DFT results

Bi3O4F in P2/c
functional: r2SCAN meta-GGA
specific heat at constant volume at 298 K: 0.240 kJ/(kg K)

CdZn3S4 in P-43m
functional: r2SCAN meta-GGA
specific heat at constant volume at 298 K: 0.415 kJ/(kg K)

cubic CsRb2Bi in Fm-3m
functional: r²SCAN+rVV10
specific heat at constant volume at 298 K: 0.193 kJ/(kg K)

tetragonal ordered AgGa0.5Al0.5Se2 in I-4
functional: r²SCAN+rVV10
specific heat at constant volume at 298 K: 0.298 kJ/(kg K)

orthorhombic TbMnO3
functional: r²SCAN+U
specific heat at constant volume at 298 K: 0.375 kJ/(kg K)

tetragonal Er2Be2GeO7 in P-421m
functional: r2SCAN meta-GGA
specific heat at constant volume at 298 K: 0.377 kJ/(kg K)

orthorhombic YbBr2 in Pbca
functional: r²SCAN+rVV10
specific heat at constant volume at 298 K: 0.220 kJ/(kg K)

orthorhombic Y2CrVO8 in F222
functional: r²SCAN+U
specific heat at constant volume at 298 K: 0.544 kJ/(kg K)

CuTiF6 in P-1
functional: r2SCAN meta-GGA
specific heat at constant volume at 298 K: 0.731 kJ/(kg K)

K2TcI6 in P21/c
functional: r²SCAN+rVV10
specific heat at constant volume at 298 K: 0.235 kJ/(kg K)

cubic ordered Sr0.25Ca0.75O in Pm-3m
functional: r2SCAN meta-GGA
specific heat at constant volume at 298 K: 0.632 kJ/(kg K)

DyPtSb in F-43m
functional: r2SCAN meta-GGA
specific heat at constant volume at 298 K: 0.152 kJ/(kg K)

monoclinic InCl3 in C2/m
functional: r²SCAN+rVV10
specific heat at constant volume at 298 K: 0.422 kJ/(kg K)

β-BaV2(P2O7)2
functional: r²SCAN+U
specific heat at constant volume at 298 K: 0.572 kJ/(kg K)

monoclinic La2Cu2O5 in C2/m
functional: r2SCAN meta-GGA
specific heat at constant volume at 298 K: 0.389 kJ/(kg K)

orthorhombic LaGaOS2 in Pbcm
functional: r2SCAN meta-GGA
specific heat at constant volume at 298 K: 0.374 kJ/(kg K)

NaMg2(SO3)2(OH)·H2O in P-1
functional: r²SCAN+rVV10
specific heat at constant volume at 298 K: 0.936 kJ/(kg K)

Ba2Ni2ClF7 in P21/m
functional: r²SCAN+U
specific heat at constant volume at 298 K: 0.475 kJ/(kg K)

MgNiP2O7 in P-1
functional: r²SCAN+U
specific heat at constant volume at 298 K: 0.686 kJ/(kg K)

rhombohedral ordered Rb0.75K0.25TlCl2 in R-3m
functional: r²SCAN+rVV10
specific heat at constant volume at 298 K: 0.281 kJ/(kg K)

triclinic ZnS2O6·6H2O in P-1
functional: r²SCAN+rVV10
specific heat at constant volume at 298 K: 1.09 kJ/(kg K)

tetragonal AgAlGeS4 in I-4
functional: r2SCAN meta-GGA
specific heat at constant volume at 298 K: 0.456 kJ/(kg K)

olivine-type NaLuSiO4
functional: r2SCAN meta-GGA
specific heat at constant volume at 298 K: 0.433 kJ/(kg K)

Rb3Al2(PO4)3 in Cmc21
functional: r2SCAN meta-GGA
specific heat at constant volume at 298 K: 0.563 kJ/(kg K)

monoclinic Cu2(AsO4)Cl in P21/m
functional: r2SCAN meta-GGA
specific heat at constant volume at 298 K: 0.518 kJ/(kg K)

γ-Na2BeF4 in Pnma
functional: r2SCAN meta-GGA
specific heat at constant volume at 298 K: 1.05 kJ/(kg K)

orthorhombic Cu2SiS3 in Fdd2
functional: r2SCAN meta-GGA
specific heat at constant volume at 298 K: 0.519 kJ/(kg K)

monoclinic CaV2O6 in C2/m
functional: r2SCAN meta-GGA
specific heat at constant volume at 298 K: 0.687 kJ/(kg K)

trigonal ordered CdSe0.5S0.5 in P3m1
functional: r²SCAN+rVV10
specific heat at constant volume at 298 K: 0.281 kJ/(kg K)

GaTeCl in Pnnm
functional: r²SCAN+rVV10
specific heat at constant volume at 298 K: 0.304 kJ/(kg K)

trigonal Ca3TeSe2 in P-3m1
functional: r²SCAN+rVV10
specific heat at constant volume at 298 K: 0.353 kJ/(kg K)

LBO (LiB3O5)
functional: r2SCAN meta-GGA
specific heat at constant volume at 298 K: 0.969 kJ/(kg K)